Computed values

formula & case & theory & remark & CBM depth below vacuum [eV] \\
\hline
SeTeW & 2D sheet, two layers, turned 180°, Te over Se & PBE+D3(BJ) & doubtful & 4.4 \\